1. Cl-modified Cu(111) (9.1 Cl nm⁻² added to the bare surface), recoil ejection of Cl from the surface, individual trajectory of chlorine recoiling perpendicularly outward from the very top of the slab, initial kinetic energy 3.021 eV, 3 Cl–Cu bonds to the surface, 0 K, 0.66 nm² cell: r²SCAN molecular dynamics rise of the Cl (at 14.62 fs) 0.56 Å, rise of the Cl (at 28.21 fs) 1.01 Å, rise of the Cl (at 48.31 fs) 1.53 Å, rise of the Cl (at 73.52 fs) 2.06 Å, rise of the Cl (at 100.31 fs) 2.52 Å
2. Cl-modified Al(110) (4.4 Cl nm⁻² added to the bare surface), recoil ejection of Cl from the surface, PKA: outermost Cl with 1 Cl–Al bond to the surface, E_PKA = 4.973 eV, direction: outward normal, cell: 0.90 nm², temperature: 0 K, one trajectory: r²SCAN molecular dynamics rise of the Cl (at 116.24 fs) 3.56 Å